[DFT-r2SCAN] ilmenite-type ZnTiO3 in R-3, Ni substituting for Zn, 25% Ni: net μ_spin per cell = 2 μB, maximum atom-resolved spin moment = 1.663 μB
[OFR2] Ru2CoNiAl4 in P4/mmm, #123, neutral missing Ru atom (VRu) (site 2 of 2), 32-atom cell, from the pure elements (remark: doubtful: it includes the strain energy of another functional's geometry): energy of formation = 1.43 eV
[DFT-HSE06] Co3NiSi2 in Pmn21: density of electronic states g(E) within roughly 0.4 eV on either side of the Fermi level = 0.246 states/eV per atom, spin polarization around the Fermi energy = -3.43 %, maximum atom-resolved spin moment = 1.600 μB
[r²SCAN+rVV10] PdNiF6 in R-3, #148, Co incorporated on the Ni sublattice (CoNi), 1 in 4: substitution energy E_sub = -0.26 eV
[mBEEF] CaCuSb in P63/mmc, #194, Sr incorporated on the Ca sublattice (SrCa), 1 in 8: density of electronic states g(E) within roughly 0.4 eV on either side of the Fermi level = 0.175 states/eV per atom
[DFT-HSE06] TaFeSi in Pnma, #62: density of electronic states g(E) within roughly 0.4 eV on either side of the Fermi level = 0.445 states/eV per atom
[SevenNet-l3i5 (machine-learned potential)] Hf2PdCu2 in P4/mbm, #127 (remark: doubtful: it relaxed to a cell whose proportions differ from the given one's by over 8%): lowest zone-center optical phonon frequency (negative if imaginary) = 42.90 cm⁻¹
[PET-OMat-S (machine-learned potential)] KRb2TiCl6 in R-3, #148: polycrystalline shear modulus in the Voigt-Reuss-Hill approximation = 3.01 GPa, isotropic Young's modulus in the Voigt–Reuss–Hill (VRH) scheme = 8.48 GPa, elastic stiffness c11 = 25.90 GPa, elastic stiffness c12 = 13.66 GPa, elastic stiffness c13 = 9.98 GPa, elastic stiffness c33 = 22.60 GPa
[BEEF-vdW] Mg3Pt12Au in P4/mmm, #123, Li incorporated on the Mg sublattice (LiMg) (site 1 of 2), 1 in 6: substitution energy E_sub = 0.77 eV
[DFT-r2SCAN] Ti5TaAl6 in Cmmm, #65, neutral missing Ti atom (VTi) (next to 8 Al, 1 Ta and 3 Ti), 36-atom cell, from the pure elements: energy of formation = 2.31 eV
[PBEsol+D3] GaB3N4 in P-43m, #215: hole effective mass (harmonic mean over directions) = 0.701 m0, polycrystalline shear modulus in the Voigt-Reuss-Hill approximation = 228.4 GPa, isotropic Young's modulus in the Voigt–Reuss–Hill (VRH) scheme = 555.0 GPa, Γ-point frequency of the computational cell's topmost phonon branch = 1052 cm⁻¹, E_mix (ref. GaN and BN, both F-43m) = 371.7 meV atom⁻¹, ν_VRH = 0.215
[r²SCAN+rVV10] δ′-NbN in P63/mmc, Co substituting for Nb, 1 in 24: density of electronic states g(E) within roughly 0.4 eV on either side of the Fermi level = 0.210 states/eV per atom, spin polarization around the Fermi energy = 0.19 %, net μ_spin per cell = 2.736 μB, maximum atom-resolved spin moment = 2.223 μB
[DFT-PBEsol] HAlTeO5 in C2/c, #15: calculated E_gap = 1.36 eV
[DFT-r2SCAN] Mn2CoAl in F-43m, #216, Cd incorporated on the Al sublattice (CdAl), 1 in 8 (remark: doubtful: the run may have ended in a false, metastable or unconverged electronic or spin state): unit-cell edge length a = 5.925 angstrom, average nearest-neighbor distance at the 8-coordinate dopant site = 2.645 angstrom, relative variation of the volume per atom = 0.925 %
[DFT-HSE06] MgTiO3 (100) in P-1, #2, 10.0 Å film: calculated E_gap = 5.22 eV; vs measured: bulk MgTiO3 (R-3): band gap = 3.7 eV (298 K)
[DFT-r2SCAN] ZrVSb, (100) surface slab, about 8 Å thick (on the ordered crystal's own axes), with Bi for the outermost Sb (remark: doubtful: the cells may be in different spin or electronic states, so their differences needn't come from the stated change): work function = 4.16 eV
[DFT-r2SCAN] B5N4P in Imm2, #44: calculated E_gap = 0.76 eV
[r²SCAN+SOC] Ba2IrPt3Ge4 in P-4m2, #115, neutral missing Pt atom (VPt) (4-fold site), 30-atom cell: density of electronic states g(E) within roughly 0.4 eV on either side of the Fermi level = 0.479 states/eV per atom
[WC] Mg2PbS3 (11-20) in P-3m1, #164, 3.8 Å film: EA = 3.18 eV
[DFT (LDA)] Sr5CaO6 in C2/m, #12: K0 = 110 GPa
[PET-OMat-S (machine-learned potential)] Hf4Ta4GaSi3 in P2, #3: polycrystalline shear modulus in the Voigt-Reuss-Hill approximation = 95.15 GPa, isotropic Young's modulus in the Voigt–Reuss–Hill (VRH) scheme = 239.3 GPa, Γ-point frequency of the computational cell's topmost phonon branch = 374.8 cm⁻¹, E_mix (ref. HfTaGa and HfTaSi, both Ima2) = -1.240 meV atom⁻¹, ν_VRH = 0.257, polycrystalline P-wave velocity = 4.819 km s⁻¹
[r²SCAN+D3(BJ)] GaAlSeS in P-3m1, #164, atomically thin sheet, 4 layers: E_vac − E_VBM = 6.16 eV
[r²SCAN+SOC] ScTeS in Cmcm, #63, I incorporated on the Te sublattice (ITe), 1 in 12: density of electronic states g(E) within roughly 0.4 eV on either side of the Fermi level = 0.300 states/eV per atom
[DFT-PBEsol] V3FeGaSe8 in R3m, neutral Se vacancy (next to 3 V), 26-atom cell: density of electronic states g(E) within roughly 0.4 eV on either side of the Fermi level = 0.530 states/eV per atom, spin polarization around the Fermi energy = 7.72 %, net μ_spin per cell = 7.889 μB, maximum atom-resolved spin moment = 1.485 μB